Within PET-OMAD-S (machine-learned potential), ordered In0.8Ga0.2Sb0.8P0.2 (space group Imm2) is found to have a bulk modulus K of 45 GPa.

Experimentally, bulk NaHg2 (hexagonal, P6/mmm) has a band gap of 0 eV (a metal, no gap). Within PW91, a NaHg2(10-10) slab (space group P6/mmm) (17.9 Å thick layer) is found to have a calculated Eg of 0.00 eV.

Within HSEsol, a (100) thin film of PaSb2 (~9 Å thick, outermost Sb replaced by P) is found to have an EA of 4.12 eV.

Within PET-OMat-S (machine-learned potential), Al at the Ge position (Al_Ge) (site 2 of 3) in ordered Ge1.5Si1.5N4 (space group Pm) (1 out of 6) is found to have a ΔE_sub of -1.54 eV.